Calculated properties

Compound; Symmetry; Theory; Quadrupole coupling of ⁷Li [MHz]
Li7NBr4; Immm; r²SCAN+rVV10; 0.742